layer of Br atoms adsorbed on Sc/Si-terminated ScSi(010) (lattice constants c < a < b), 1.16 nm² of surface per periodic cell by rev-vdW-DF2 (remark: not checked against measurements; the surface itself rearranges; at best metastable in rev-vdW-DF2; the program warned about an electronic state) → ΔE_f per adsorbate at 10.3 nm^-2 vs. Br₂(g), mean -1.95 eV
an adlayer of CH3C on Si-terminated NiSi2(111), 1.15 nm² cell by optB88-vdW//rev-vdW-DF2 (remark: not checked against measurements; lies above a mixture of thinner and denser layers in rev-vdW-DF2) → mean energy of formation per adsorbate from CH₄(g) and H₂(g) at 1.7 per nm² 2.41 eV, mean energy of formation per adsorbate from CH₄(g) and H₂(g) at 2.6 per nm² 2.35 eV
an adlayer of CN on Ru/Si-terminated CsCl-type RuSi(110), 0.97 nm² cell by r²SCAN+rVV10//rev-vdW-DF2 (remark: not checked against measurements; lies above a mixture of thinner and denser layers in rev-vdW-DF2) → ΔE_f per adsorbate at θ = 5.1 nm⁻² (ref. CH₄(g), NH₃(g), H₂(g)) 3.14 eV
SiH₃ on Pt(111), 1.29 nm² of surface per periodic cell by r²SCAN+rVV10//rev-vdW-DF2 → mean energy of formation per adsorbate from SiH₄(g) and H₂(g) at 0.8 per nm² -1.43 eV, mean energy of formation per adsorbate from SiH₄(g) and H₂(g) at 1.6 per nm² -1.44 eV, mean energy of formation per adsorbate from SiH₄(g) and H₂(g) at 2.3 per nm² -1.44 eV, mean energy of formation per adsorbate from SiH₄(g) and H₂(g) at 3.1 per nm² -1.44 eV